{"compound": "Pt2Ni2SiGe3", "space_group": "Pm", "system": "+2.4% uniaxial strain along [010]", "method": "DFT (PBE)", "lattice parameter a [Å]": 5.478, "unit-cell parameter b [Å]": 3.700, "c-axis lattice parameter [Å]": 5.978, "ρ [g/cm^3]": 10.33, "mean nearest-neighbour distance [Å]": 2.423, "smallest first-neighbour distance of silicon [Å]": 2.342}
{"compound": "ordered Zr0.25Ti0.75Si", "space_group": "Cc, monoclinic", "method": "PET-MAD-S 1.6 (machine-learned potential)", "bulk modulus [GPa]": 136}
{"compound": "BaHf2Ni2O8", "space_group": "R-3, rhombohedral", "method": "DFT (r2SCAN)", "largest single-site spin moment (m_max) [Bohr magnetons]": 1.030}
{"compound": "InAlO3", "space_group": "Imma", "method": "CHGNet 0.3.0+D3(BJ) (machine-learned potential)", "average volume per atom [Å3/atom]": 10}
{"compound": "Na2AuP", "space_group": "Cmcm", "system": "-0.5% uniaxial strain along [001]", "method": "DFT (PBE)", "longest P bond length in the first coordination shell [Å]": 2.409, "strain averaged over the two transverse directions [%]": 0.121}
{"compound": "Ca2O6SnTi", "space_group": "Pmm2, orthorhombic", "method": "MACE-MPA-0 (machine-learned potential)", "formation enthalpy [eV/atom]": -2.8}
{"compound": "Ti2V2Si3Hf", "space_group": "Pmmm", "method": "PET-OMat-S (machine-learned potential)", "Voigt–Reuss–Hill shear modulus [GPa]": 54.40, "E_VRH [GPa]": 145.2, "ν_H": 0.335, "longitudinal acoustic velocity (polycrystalline average) [km/s]": 5.840, "v_t (polycrystal) [km/s]": 2.911, "Θ_D (elastic) [K]": 395.3}
{"compound": "BiMnPdSb", "space_group": "P3m1, trigonal", "method": "DFT (PBE)", "theoretical energy gap [eV]": 0.0}
{"compound": "Bi3GeScTe7", "space_group": "P3m1, trigonal", "method": "rev-vdW-DF2", "hole effective mass (harmonic mean over directions) [m₀]": 0.175}
{"compound": "PbSi4", "space_group": "I-4m2, tetragonal", "method": "MACE-MPA-0 (machine-learned potential)", "bulk modulus [GPa]": 63}
{"compound": "Co4GeSi", "space_group": "Pmc21", "system": "spins ferromagnetic", "method": "DFT (PBEsol)", "electronic density of states near the Fermi level (within about 0.4 eV) [states/eV per atom]": 1.078, "spin polarization near the Fermi level [%]": -9.14, "largest single-site spin moment (m_max) [Bohr magnetons]": 0.434}
{"compound": "MgO3Zn2", "space_group": "P6_3mc, hexagonal", "system": "pressurized to 12 GPa", "method": "PW91", "CBM effective mass [m₀]": 0.24}